Computed values

We ran transition-state theory on rev-vdW-DF2//r²SCAN+rVV10 on MoCl5 adsorbed on a full inhibitor layer of aniline (bound by aniline → C6H6N* + ½ H2; 4.0 per nm²), less one molecule per cell, on Ru(0001), with a quarter layer of O in hcp hollows (2×2) (1.76 nm² cell) (remark: not checked against measurements; with estimated vibrations) and found that its Arrhenius activation energy of molecular desorption (400 °C) is 2.79 eV, its log10 of the rate constant of molecular desorption in s⁻¹ (250 °C) is -8.2, its log10 of the rate constant of molecular desorption in s⁻¹ (400 °C) is -2.2 and its log10 of the rate constant of molecular desorption in s⁻¹ (550 °C) is 1.6. When the reaction O-H* + HfCl4 → O-HfCl3* + HCl at a full inhibitor layer of octylphosphonic acid (bound by OctPO3H2 + OH* → PC8H18O3* + H2O; 4.1 per nm²), less one molecule per cell, on a-SiO₂ with an OH site density of 4.1 sites/nm² (supercell area 1.45 nm², p_gas = 10 Pa) is calculated with transition-state theory on ωB97M-V//r²SCAN+rVV10 (remark: not checked against measurements; from a constrained structure, not a true saddle; one patch of a glass that a learned potential made; the reference layer relaxed to a lower form; the slab has a lower form; the top may be a constrained point on the way into the layer; with estimated vibrations), the log10 of the rate constant of the reaction from the adsorbed state in s⁻¹ (250 °C) is 8.3. We ran r²SCAN+rVV10 on the reaction O-H* + acetone → O-(acetone·H)* on a-HfO₂ with an OH site density of 6.7 sites/nm² (in-plane cell area 1.19 nm²) (remark: one patch of a glass that a learned potential made) and found that its H-O distance at the transition state (a bond that the reaction forms) is 1.31 Å, its C-O distance at the transition state (a bond that the reaction forms) is 1.85 Å, its O-H distance at the transition state (a bond that the reaction breaks) is 1.11 Å and its lower bound on the transition state's imaginary frequency is 349 cm-1. When MoO2Cl2 adsorbed on a full inhibitor layer of 1-octanethiol (bound by OctSH → C8H17S* + ½ H2; 5.6 per nm²), less one molecule per cell, on bare TiN(100) surface (in-plane cell area 1.78 nm²) is calculated with transition-state theory on optB88-vdW//r²SCAN+rVV10 (remark: not checked against measurements; the adsorbed precursor has a lower state, perhaps behind a barrier; the reference layer relaxed to a lower form; with estimated vibrations), the log10 of the rate constant of molecular desorption in s⁻¹ (250 °C) is 12.4. We ran r²SCAN+rVV10 on the reaction Hf(NMe2)4 → Hf(NMe2)3* + NMe2* (Hf(NMe2)4 = tetrakis(dimethylamido)hafnium) at a full inhibitor layer of benzoic acid (bound by PhCOOH → C7H5O2* + ½ H2; 2.0 per nm²) on W (110), bare (in-plane cell area 1.48 nm²) (remark: the inhibitors move aside, over an unknown barrier) and found that its reacting Hf-N distance at the transition state is 2.66 Å and its reacting N-W distance at the transition state is 2.64 Å. When the reaction [C8H17O3P]H* + RuO4 → [C8H17O3P]ORuO2(OH)* at a full inhibitor layer of octylphosphonic acid (bound by OctPO3H2 → PC8H18O3* + ½ H2; 5.4 per nm²) on Cu (111), bare (in-plane cell area 1.48 nm²) is calculated with rev-vdW-DF2//r²SCAN+rVV10 (remark: not checked against measurements), the transition-state energy (relative to the separated reactants) is 0.73 eV, the activation barrier (from the adsorbed state) is 1.05 eV and the reaction energy (from the separated reactants to the adsorbed products) is -0.91 eV.